Simulation summary

With r2SCAN, we obtain for SrYS2 (Fd-3m) a formation energy from the elements of -2.34 eV/atom.

With r2SCAN, we obtain for rhombohedral Ru$_2$Os$_8$B$_{13}$H (R3m, rhombohedral) a formation energy from the elements of -0.24 eV/atom.